{"formula": "tetragonal Ta-Nb compound Ta8Nb21", "sg": "I4/m", "xc": "DFT (r2SCAN)", "5d orbital population per Ta atom (occupied states)": 3.9, "band center ε_5d − EF of occupied Ta states [eV]": -1.69, "4d orbital population per Nb atom (occupied states)": 4.3, "band center ε_4d − EF of occupied Nb states [eV]": -1.65}
{"formula": "KAu2PuBr8", "sg": "P-1", "xc": "r2SCAN+rVV10", "net magnetization [μB per atom]": 0.00}
{"formula": "hexagonal Pr-Re compound PrRe2", "sg": "P63/mmc", "xc": "DFT (r2SCAN)", "atomic volume [A^3/atom]": 19.7}
{"formula": "tetragonal K4NaCuO2S", "sg": "P4/mmm", "xc": "r2SCAN+rVV10", "energy above hull (E_hull) [meV atom⁻¹]": 38, "atomization energy per atom [eV/atom]": 3.18, "theoretical density [g/cm³]": 2.29}
{"formula": "hexagonal Hf-Rh-Sn compound HfRhSn", "sg": "P-62m", "xc": "DFT (r2SCAN)", "free-carrier plasma frequency [eV]": 2.88, "Fermi-surface rms average of vF [×10⁵ m/s]": 4.86, "ρ0λ product [×10⁻¹⁶ Ω m²]": 29.4, "minimum plasma frequency [eV]": 0.81, "maximum Drude plasma frequency [eV]": 4.86, "resistivity scaling figure of merit ρλ for the best axis [×10⁻¹⁶ Ω m²]": 10.4}
{"formula": "rhombohedral Y-Pd-Ga-Al compound YPd4Ga2Al", "sg": "R-3m", "xc": "DFT (r2SCAN)", "maximum ρλ over the transport axes [×10⁻¹⁶ Ω m²]": 17.7}
{"formula": "LaRuGa3", "sg": "Pm-3m", "xc": "DFT (r2SCAN)", "real part ε1 of the complex permittivity for 633 nm light": 4.1, "ε″(633 nm)": 22}
{"formula": "cubic CaCu3Ga2Sb2O12", "sg": "Pn-3", "xc": "r2SCAN+U", "electric field gradient asymmetry η at the gallium nucleus": 0.00, "magnitude of CQ(Ga) [MHz]": 1.84, "position of the highest-frequency peak in the gallium NQR spectrum [MHz]": 0.921, "principal EFG component Vzz at the Sb site [×10²¹ V/m²]": -1.28, "electric field gradient asymmetry η at the antimony nucleus": 0.00, "magnitude of CQ(Sb) [MHz]": 16.8}
{"formula": "orthorhombic RbLi(NH2)2", "sg": "Pnma", "xc": "r2SCAN+rVV10", "electron effective mass along [010] [mₑ]": 0.46, "effective electron mass in the c direction [mₑ]": 0.49, "me* along a [mₑ]": 0.52}
{"formula": "C6H13Cl2NO", "sg": "P-1", "xc": "r2SCAN+SOC", "valence-band spin-splitting energy [meV]": 0.00, "valence-band spin-splitting constant [eV Å]": 0.00, "spin-orbit-induced spin splitting in the conduction band [meV]": 0.00, "conduction-band spin-splitting coefficient α [eV Å]": 0.00}
{"formula": "tetragonal vanadium disilicide", "sg": "I4/mmm", "xc": "DFT (r2SCAN)", "interband part of Im ε(ω) at a photon energy of 0.5 eV": 15, "interband part of Im ε(ω) at a photon energy of 0.75 eV": 21, "interband part of Im ε(ω) at a photon energy of 1 eV": 23, "interband part of Im ε(ω) at a photon energy of 1.25 eV": 16, "interband part of Im ε(ω) at a photon energy of 1.5 eV": 11, "interband part of Im ε(ω) at a photon energy of 2 eV": 8.4}
{"formula": "triclinic Mn7(HPO4)4(PO4)2", "sg": "P-1", "xc": "r2SCAN+U", "first-neighbor distance r(H–O) [Å]": 1.01, "first-neighbor distance r(P–O) [Å]": 1.52, "first-neighbor distance r(Mn–O) [Å]": 2.10}